Calculated properties

GaN: GaN with 4 H added, structure e535f4
functional: r2SCAN
energy change from the start: -1.88 eV

SrSnS3 (Pnma)
functional: r2SCAN
formation energy from the elements: -1.30 eV per atom

BaSr2Pd3 (Cmcm)
functional: r2SCAN+rVV10
net spin moment: 0.00 μ_B/atom

hexagonal CaNiO<sub>3</sub> (P6<sub>3</sub>22)
functional: r2SCAN+U
density: 4.00 g/cm³
energy above the lowest-energy combination of other phases: 8 meV atom⁻¹

orthorhombic BaCa<sub>2</sub>Pt<sub>3</sub> (Cmcm)
functional: r2SCAN+rVV10
density: 9.02 g/cm³
energy above the lowest-energy combination of other phases: 72 meV atom⁻¹
cohesive energy (E<sub>coh</sub>): 5.01 eV per atom
D(E<sub>F</sub>): 0.11 per eV per atom

Na3Cu3Se2S (Cmcm)
functional: HSE06
calculated energy band gap: 1.36 eV

triclinic NbSe<sub>2</sub>Br<sub>2</sub> (P-1)
functional: HSE06
calculated smallest direct band-gap energy E<sub>g</sub>,dir: 1.91 eV

Er2NiBi2 (P-4m2)
functional: LDA
remark: 4f moments left out
net spin moment: 0.00 μ_B/atom

baddeleyite-type tantalum oxynitride
functional: HSE06
calculated energy band gap: 3.14 eV
measured: band gap = 2.29 eV

monoclinic potassium hexafluorohafnate (K<sub>2</sub>HfF<sub>6</sub>) (C2/c)
functional: r2SCAN
net spin moment: 0.00 μ_B/atom

tetragonal SrSnP (P4/nmm)
functional: r2SCAN+rVV10
net spin moment: 0.00 μ_B/atom

CaPt3O4 (Pm-3n), (211) surface
functional: r2SCAN+rVV10
WF: 4.99 eV